At the DFT-HSE06 level, an O vacancy with added NH near the interface of amorphous HfO2 on amorphous In2O3 (0.6 Å deep in a-In2O3, measured from interface 1) (remark: one site in one model; a metastable level; the glass itself may hold the carrier; this method missed its lab check) shows a transition level above valence band of amorphous In2O3 (+1/0) of 0.89 eV.